DFT results

Q: What does PBE0-D3(BJ)//ωB97X-D3(BJ) give for the reactant complex of the gas-phase oxidative addition Rh(C2H4)Cp + HCl → RhH(C2H4)CpCl (S = 0) (remark: not checked against measurements)?
A: The relative enthalpy at 298 K (vs. separated reactants) is -48.3 kJ mol⁻¹.

Q: What does PW6B95-D3(BJ)//ωB97X-D3(BJ) give for the reactant complex (RC) for MoCl5 + (CH3)2NNH2 → Mo(CH3N(CH3)NH)Cl4 + HCl (protolysis, gas phase) (calculated as a doublet) (remark: not checked against measurements)?
A: The relative enthalpy at 298 K (vs. separated reactants) is -107.6 kJ mol⁻¹.